First-principles data

bond scission in adsorbed NiCl₂ yielding NiCl* + Cl* on the Ni/Si termination of NiSi(010) (Miller indices for b < a < c); RPBE//rev-vdW-DF2 (remark: this method puts whole depositions too far uphill); reaction energy with each species adsorbed separately -0.51 eV
(101)-oriented alpha-cristobalite SiO₂ with 4.9 Q3 Si-OH surface sites per nm², band of the Si-O stretch of O bonded to Hf and Si (mixed with the Hf-O stretch of O bonded to Hf and Si; one mode per cell) at the reacting site after the step O-HfI3* + H → O-HfI2* + HI (earlier: HfI4 binds at O-H and loses I as HI), cell area 1.6 nm²; r2SCAN+rVV10 (remark: not checked against measurements; the product may have lower forms); absolute IR intensity A per cell (E-field perpendicular to the surface) 340 km/mol
freestanding (101)-oriented ZrO₂ thin film 8 cation layers thick, cut from the ferroelectric orthorhombic Pca2_1 phase, polarization along c, H₂O adsorbed on both sides, 5 per side per 37 Å² surface cell; one-shot HSE06 on r2SCAN+rVV10 orbitals and geometries (remark: not checked against measurements; it may have no barrier to the lower form; some molecules are loosely bound and turn easily; sensitive to the arrangement of H; only metastable; the k-mesh can miss a band edge); electron affinity from the bulk CBM at the positive polar surface 0.04 eV
otherwise H-covered Si(110), band of the antisymmetric B-H stretch of BH2 bonded to Ge (one mode per cell) at the reacting site after the step BH3(g) → BH2* + H* (at two bonded surface atoms (bare Ge and bare Ge)), 1.3 nm² cell; rev-vdW-DF2 (remark: the product may have lower forms); d_avg of the bonds involved in the stretching mode 1.198 angstrom